DFT results

LAK run on TaZnAl2 (I-4m2) finished: formation energy = -0.2 eV per atom
rev-vdW-DF2 run on Pt8Ag (I4/mmm) (remark: doubtful: it includes the strain energy of another functional's geometry) finished: formation energy = 0.0 eV per atom
r2SCAN run on Pd3Ga2B (Pmm2, orthorhombic) finished: formation energy = -0.3 eV per atom
optB88-vdW run on Sn3SeS5 (R3, rhombohedral) finished: formation energy = -0.4 eV per atom